With PW6B95-D3(BJ)//ωB97X-D3(BJ), we obtain for the gas-phase reaction Hf(CH3)2Cp2 + SiH3NHSiH3 → Hf(N(SiH3)2)(CH3)2Cp + CpH (second reactant: a molecular model of an imide bridge; surface modeled: silicon nitride) (remark: not checked against measurements) an enthalpy of the singlet transition state relative to the separated reactants at 298 K of 123.2 kJ mol⁻¹.

With r2SCAN+rVV10, we obtain for polar orthorhombic (Pca21) Hf0.5Zr0.5O2 with Ce on 6.25% of the cation sites ((001) film at -3% biaxial strain, one quasi-random Hf15Zr15Ce2O64 cell, single domain, axis 1 the long one and 3 along the polarization as counted from fluorite) (remark: not checked against measurements) an elastic stiffness coefficient c44 (Voigt notation) of 95 GPa, an elastic stiffness coefficient c55 (Voigt notation) of 104 GPa and an elastic stiffness coefficient c66 (Voigt notation) of 153 GPa.

Calculations on the gas-phase reaction Pt(CH3)2(cod) → Pt(CH3)2 + cod (cod: 1,5-cyclooctadiene) with RPBE//PBE0-D3(BJ) (remark: not checked against measurements) yield a molar enthalpy of reaction at 298 K of 143.1 kJ mol⁻¹.

Calculations on an O atom (bonded to 1 In, 1 Ga and 1 Zn; 3.30 Å from the defect) at interstitial H (charge -1; as a hydroxyl; nearest metals Ga at 2.4 Å, Zn at 2.6 Å, In at 2.6 Å, Ga at 3.0 Å and Ga at 3.1 Å) in low-density amorphous structure of InGaZnO4 at 4.75 grams per cubic centimetre with DFT-r2SCAN (remark: such values missed their lab check; a learned potential made the glass; metals trap two of the electrons, and in HSE06 such forms are almost never as stable as charge +1; includes a lasting rearrangement of the glass) yield a NQCC C_Q for ¹⁷O of 3.51 MHz and a quadrupolar asymmetry parameter ηQ of 0.73.

With r2SCAN-D4/SMD//B3LYP-D4, we obtain for the aqueous cleavage of the B-N bond of B(OH)2-NHB(NH2)2 (a cluster model of boron nitride) by HF (3 further explicit waters, etchant at 1 mol/L, associative path) (remark: this method missed its lab check) a maximum Gibbs energy rise from the reactants or any minimum to a later transition state at 25 °C of 54.6 kJ mol⁻¹ and a per-bond log10 TST rate (rate in s⁻¹) for 1 M etchant at T = 25 °C of 3.2.

With ωB97X-D3(BJ), we obtain for gaseous YCl3(NHMe2)⁻ (doublet, anion of: trichloro(dimethylamine)yttrium) an Y partial atomic charge (Hirshfeld) of 0.18 e, a lowest net atomic charge on Cl from Hirshfeld population analysis of -0.42 e, a highest Hirshfeld charge on any Cl atom of -0.39 e, a Hirshfeld charge on the dimethylamine ligand of 0.02 e, a Hirshfeld spin population on the Y atom of 0.82 and a min. Hirshfeld spin on one Cl atom of 0.01.

Calculations on the reaction Ni(iPr-dad)2* → Ni(CH3CH(CH3)NCHCNCH(CH3)CH3)(iPr-dad)* + H* on Si-terminated NiSi2(111) (iPr-dad: 1,4-diisopropyl-1,4-diazabutadiene) with rev-vdW-DF2 (remark: this method missed its lab check) yield an activation barrier relative to the adsorbed reactant of 1.25 eV and a transition-state energy relative to the gas-phase reactant of -0.03 eV.

Calculations on O2 as a molecular interstitial in an amorphous oxide with cation composition Ga:Zn = 1:5 (charge -2, as a peroxide ion, with O bonded to Zn at 1.99 Å, Ga at 2.01 Å, Zn at 2.43 Å, and O bonded to Ga at 1.90 Å, Ga at 2.03 Å) with DFT-r2SCAN (remark: a learned potential made the glass) yield a length of the O-O bond of 1.458 angstrom, a harmonic wavenumber of the highest localised defect vibration (host immobilised) of 906 cm^-1 and an average Bader charge of those O atoms of -0.72 e.